[r2SCAN] tetragonal BaLiN (space group P4₂/mmc), (100) surface: WF = 1.6 eV
[band alignment (HSE06, as a correction to r2SCAN)] GdNbO4 (space group I41/a), (001) surface: electron barrier height Φe from cubic SiC calculated with HSE06 = 1.49 eV, HSE06 valence band offset (hole barrier) from cubic SiC = 1.82 eV, HSE06 limiting barrier height for carriers from cubic SiC at the most stable facet = 1.49 eV
[r2SCAN] Ta4V9 (space group R-3m), (11-26) surface: surface energy per unit area = 2.7 J m⁻²
[r2SCAN, against HSE06's band edges] triclinic Hf₂ON₂ (space group P1), phosphorus at an interstitial site (Pᵢ): donor ionization energy = 0.80 eV, acceptor ionisation energy (EA − EV) = 2.28 eV, deepest defect level measured from the nearest band edge = 1.51 eV
[r2SCANh] cubic RhBiTe (space group P2₁3): formation energy from the elements = -0.5 eV/atom
[r2SCAN+rVV10] thorium brannerite (ThTi₂O₆), (101̄) surface: surface energy per unit area = 1.1 J m⁻²
[HSE06] monoclinic Al₃AsTe₃ (space group Cm): calculated band gap = 1.2 eV
[r2SCAN] K2PbO3 (space group Cmc21): bulk modulus = 45 GPa
[r2SCAN] monoclinic YGeTe₃ (space group P2₁/m), (001) surface: WF = 5.5 eV
[r2SCAN] tetragonal ZnLa₂O₂ (space group I4/mmm): G-modulus = 22 GPa, Young's modulus = 58 GPa
[PBEsol] cubic ZnBa₂TeO₆ (space group Fm3̄m): calculated direct band gap = 0.82 eV
[r2SCAN] orthorhombic thorium digermanide (ThGe₂) (space group Cmmm), (130) surface (remark: on (130), with the saddle 0.72 eV below the gas): energy barrier for dissociating gaseous H₂O on the surface (r²SCAN) = 0.00 eV
[r2SCAN] tetragonal CdMgGe₂As₄ (space group I4̄), (100) surface: r2SCAN energy change on adsorption of H₂ without dissociation = -0.07 eV
[DD-r2SCANH with spin-orbit coupling] zinc(II) selenide (ZnSe): calculated band gap = 2.7 eV [observed: band gap = 2.7 eV (bulk)]
[r2SCAN] tetragonal Be₂GeSiP₄ (space group I4̄): volumetric mass density = 2.95 g/cm3, energy relative to competing phases = 1 meV atom⁻¹, atomization energy per atom = 4.11 eV/atom
[r2SCAN] tetragonal Au₂PrSi₂ (space group I4/mmm) (remark: 4f moments left out): net magnetization = 0.0 μB/atom